When a C vacancy near the interface of SiO2 on 4H-SiC(11-20) (3.8 Å into the 4H-SiC from interface 2, at a site bonded to 4 Si, Fermi level at the VBM of 4H-SiC, against graphite) is calculated with HISS (remark: one site in one model; the carrier is trapped on other atoms nearby; not checked against measurements), the formation energy (charge -2) is 10.88 eV. When polar orthorhombic (Pca21) HfO2 with Zr on 25% of the cation sites, with the dopants filling adjacent cation planes in turn, normal to the polar phase's b axis (stress-free, Hf24Zr8O64 cell) is calculated with r²SCAN (remark: not checked against measurements), the Hill bulk modulus is 219 GPa and the Hill shear modulus is 116 GPa. We ran r²SCAN on a Si dopant on a C site (Si_C) in tantalum(IV) carbide (space group Fm-3m, No. 225) and found that its Bader charge of Si is -1.06 e, its magnetic moment of Si is 0.0 μB, its relaxation volume is 11.2 Å³ and its shortest Si-Ta distance is 2.41 Å. We ran DD-PBE0 on HSE06 geometries on a C dopant on an O site (C_O) in hafnium zirconate (space group Pc, No. 7) (polar orthorhombic phase, Hf and Zr in alternate (001) planes, charge +1, spin 1/2, on the O site with 2 Hf and 2 Zr at a mean 2.19 Å, about C1 symmetry, nucleus: O with 2 Zr at 2.04 to 2.18 Å and 1 Hf at 2.10 Å, 2.72 Å from the atom with the most spin) (remark: this charge is never the stable one) and found that its isotropic ¹⁷O hyperfine coupling a is -10.0 MHz, its axial ¹⁷O hyperfine coupling b (A∥ = a + 2b) is -5.04 MHz, its quadrupole coupling eQVzz/h of ¹⁷O is 1.43 MHz and its net spin on the atom (in its Voronoi cell) is 0.035 electrons.